{"compound": "CoGaB2O6", "space_group": "R-3", "system": "neutral O vacancy, 40-atom cell, from the pure elements", "method": "DFT-HSE06", "remark": "doubtful: it includes the strain energy of another functional's geometry", "defect formation energy [eV]": 3.4}
{"compound": "MgZn5S2Se4", "space_group": "Cm", "system": "neutral Mg-on-Zn antisite (site 5 of 5), 24-atom cell, from the pure elements", "method": "DFT-HSE06", "remark": "doubtful: it includes the strain energy of another functional's geometry", "defect formation energy [eV]": -1.0}
{"compound": "BaMg₄Ge₃", "space_group": "P4/mmm", "system": "neutral vacancy on the Mg sublattice (V_Mg), 32-atom supercell, elemental reference states", "method": "BEEF-vdW", "remark": "doubtful: it includes the strain energy of another functional's geometry", "defect formation energy [eV]": 1.0}
{"compound": "ZrPtSe₂Te₂", "space_group": "P3̄m1", "system": "neutral H at an interstitial site (Hᵢ), 24-atom supercell, elemental reference states", "method": "mBEEF", "remark": "doubtful: it includes the strain energy of another functional's geometry", "defect formation energy [eV]": 1.0}